{"formula": "Cu2O(100) with 5.6 bridging OH per nm² (a model of copper's native oxide) versus amorphous SiO2 with 4.1 OH per nm²", "case": "initial uptake of MoCl5 with no inhibitor, precursor at 10 Pa", "xc": "transition-state theory on HSE06-D3(BJ)//r2SCAN+rVV10 (no better than guessing on published processes)", "remark": "r2SCAN+rVV10 missed its lab check on sticking probabilities; first steps on ideal surfaces, not a film's selectivity; one patch of a glass that a learned potential made; the slab has a lower form; this approach missed its lab check on selectivity; uptake on SiO2 may be too low; uptake on oxidised Cu may be too high", "log10 of the uptake rate on oxidised Cu over that on SiO2 (250 °C)": 0.3, "log10 of the uptake rate on oxidised Cu over that on SiO2 (400 °C)": 1.1, "log10 of the uptake rate on oxidised Cu over that on SiO2 (550 °C)": 1.6}